DFT results

At the CHGNet 0.3.0 (machine-learned potential) level, the (100) surface of Ba2Fe2OSe2F2 (space group I4/mmm) (4.1 Å film) shows a surface energy of 0.36 J/m².
According to BEEF-vdW, Ta8Co3NiAl12 (space group No. 166) has a formation energy of -0.42 eV per atom.
According to MS1, FrKScAgCl6 (space group No. 216) (remark: doubtful: the cell and its end members may not have kept one structure) has an energy of mixing from Fr2ScAgCl6 and K2ScAgCl6 in the Fm-3m structure of 2.946 meV/atom.
According to HSE06, neutral Ga on the Sb site (GaSb) (site 2 of 2) in Ga3PSb2 (space group No. 146) (supercell size: 24 atoms) has a calculated widest gap near the Fermi level of 0.211 eV and a calculated gap between filled and empty levels of 0.000 eV.
At the OFR2 level, Hf3Ti2Sb3 (space group No. 193) shows a density of states within about 0.4 eV of the Fermi level of 0.827 states/eV per atom.
According to HSE06, Nb substituting for Ge (NbGe) in pyrite-type GeN2 (site fraction 1/16) (remark: doubtful) has a calculated widest gap near the Fermi level of 1.688 eV.
According to r2SCAN+SOC, a neutral S monovacancy (VS) (site 3 of 3) in a sheet of WMoS3Se (supercell size: 36 atoms) (remark: doubtful) has an electron affinity of 4.74 eV.
At the HSE06 level, K2PbW2O8 (space group No. 166) shows a hole mass (harmonic mean over directions) of 1.156 m_e.
According to r²SCAN, BaAgAsTe3 (space group P21/m) has a lattice constant a of 8.841 Å, a lattice constant b of 4.442 Å, a lattice constant c of 10.04 Å, a density of 6.150 g/cm³, a mean distance to the nearest neighbour of 2.927 Å and a β of the conventional cell of 105.8 °.
At the HISS level, SnWSe4 (space group No. 10) shows a calculated band gap of 0.00 eV.
At the PBEsol level, V4AlSe8 (space group No. 216) shows a density of states within about 0.4 eV of the Fermi level of 0.443 states/eV per atom, a spin polarisation near the Fermi level of -2.89 %, a shear modulus (Hill average) of 42.44 GPa, a Young's modulus (Hill average) of 106.9 GPa, an elastic constant C11 of 118.5 GPa and an elastic constant C12 of 51.67 GPa.
At the WC level, Ag5Au3CuSn2 (space group No. 8) (remark: doubtful: it includes the strain energy of another functional's geometry) shows an energy of mixing from Au8CuSn2 and Ag8CuSn2 in the C2/m structure of 25.53 meV/atom.
According to PET-OMat-S (machine-learned potential), Nb4B2SnGe (space group No. 187) has a shear modulus (Hill average) of 91.90 GPa, a Young's modulus (Hill average) of 230.1 GPa, an elastic constant C11 of 246.8 GPa, an elastic constant C12 of 91.36 GPa, an elastic constant C13 of 117.0 GPa and an elastic constant C33 of 250.1 GPa.
At the r2SCAN+D3(BJ) level, a 2D form of VSnS4 (space group No. 12) (thickness 1 layer) shows a magnetic moment of 0.15 μB per atom.
According to PBEsol, a (0001)-oriented film of IrZn2Ge (≈8-Å-thick layer with the outermost Zn substituted by Cu, indices in the ordered crystal's lattice basis) has a work function of 4.53 eV.
At the r²SCAN level, the Co3AlSi5 (100) surface (space group No. 15) (film 11.4 angstroms in thickness) shows a work function of 4.96 eV.